## third transition state in the aqueous cleavage of the Ge-S bond of Ge(OH)3-SGeH3 (a cluster model of sulfur-passivated germanium) by H2O2 (keeping its O-O bond), 3 further explicit waters, etchant at 1 mol/L, associative path; at this point: Ge-S breaks
B3LYP-D4/C-PCM results
Ge-S distance (bond to the leaving group): 2.872 Å
magnitude of the imaginary frequency: 79 cm-1

## gaseous Ge(SMe)4, name: tetrakis(methanethiolato)germane
ωB97X-D3(BJ) results
Ge-S distance (center to ligand): 2.195 Å
smallest S-Ge-S angle: 104 degrees
largest S-Ge-S angle: 112 degrees

## the first transition state in the aqueous cleavage of the Ge-S bond of GeH2(OH)-SGeH3 (a cluster model of GeS2) by HF, 3 further explicit waters, etchant at 1 mol/L, associative path; at this point: Ge-F forms and 2 H transfers
B3LYP-D4/C-PCM results
Ge-S distance (bond to the leaving group): 2.355 Å
magnitude of the imaginary frequency: 495 cm-1
Ge-F distance (forming bond): 2.159 Å
angle between the forming bond and the bond to the leaving group: 177 degrees

## gaseous GeS2⁻, doublet, anion of: germanium disulfide
ωB97X-D3(BJ) results
Ge-S distance (center to ligand): 2.091 Å
S-Ge-S angle: 132 degrees

## gaseous Ge(SH), name: (sulfanyl)germanium
ωB97X-D3(BJ) results
Ge-S distance: 2.196 Å

## third transition state in the aqueous oxidation of the Ge-S bond of GeH2(OH)-SGeH3 (a cluster model of GeS2) by Br2, 3 further explicit waters, etchant at 1 mol/L, multistep oxidation; at this point: H transfer
B3LYP-D4/C-PCM results
Ge-S distance (bond to the leaving group): 4.371 Å
magnitude of the imaginary frequency: 401 cm-1